crystal & space group & case & method & remark & spin-up minus spin-down electron count in the atom's Voronoi cell [electrons] \\
\hline
quartz (SiO$_{2}$) & No. 154 & F$_\text{i}$-F$_\text{i}$ complex, charge -1, spin 1/2, about C1 symmetry, nucleus: Si with 4 O at 1.60 to 1.66 Å, 1.66 Å from the atom with the most spin & DD-PBE0 on HSE06 geometries & this charge is never the stable one; HSE06, which gave the structure, may spread the hole too far & -0.001 \\